DFT results

We ran r²SCAN+rVV10 on Zn₄TeSe₃ (space group No. 160) (T/K = 300) and found that its median free path (heat carriers) is 130 nm, its median speed (heat carriers) is 2.1 km/s and its median lifetime (heat carriers) is 54 ps.
We ran r2SCAN on gasparite-(La) (LaAsO₄) and found that its energy above hull is 0.0 meV/atom, its cohesive energy is 5.64 eV/atom and its density is 5.53 g/cm³.